## clean Si0.5Ge0.5(001)-2×1, strained to the lattice of Si (−2.0%), reaction SiH2Cl2(g) → SiHCl2* + H* (dissociative adsorption) at the two atoms of one dimer (bare Si and bare Si), 2.36 nm² cell
rev-vdW-DF2//r2SCAN+rVV10 results
remark: not checked against measurements; one random arrangement of the alloy
precursor-state adsorption energy before reaction (negative = bound): -0.44 eV
reaction energy from separated reactants to product: -2.06 eV

## polar orthorhombic HfO₂ containing Sn on 6.25% of cation sites and uncompensated V_O on 3.12% of O sites, stress-free, Hf₃₀Sn₂O₆₂ SQS supercell, one configuration
DFT-PBEsol results
remark: not checked against measurements
a-axis lattice parameter: 5.248 Å
unit-cell parameter b: 5.004 Å
c-axis lattice parameter: 5.063 Å

## net deposition reaction WBr₅ (g) + 13⁄4 SiH₂Cl₂ (g) -> WSi₂ (s) + 5⁄4 SiBr₄ (g) + 13⁄2 HCl (g)
r2SCAN+rVV10//rev-vdW-DF2 results
remark: this method missed its lab check, putting depositions too far uphill
ΔEel for the reaction: 1.13 eV
thermodynamic driving force as ΔG of reaction at 200 °C, each gas at 1 bar: -0.78 eV
thermodynamic driving force as ΔG of reaction at 300 °C, each gas at 1 bar: -1.16 eV
thermodynamic driving force as ΔG of reaction at 400 °C, each gas at 1 bar: -1.53 eV

## nitrogen substituting for oxygen in amorphous In₂O₃, 4-fold O site, pre-defect In–O distances 2.06/2.13/2.21/2.44 Å
DFT-HSE06 results
remark: a learned potential made the glass; not checked against measurements, and a related check on crystals missed; the RPA puts such levels lower in energy; one site in one model
transition level (+1/−1) below Ec: 0.34 eV